DFT results

1. K2PtS2 (Immm): GGA-PBE (remark: doubtful) hole mass (harmonic mean over directions) 1.755 m_e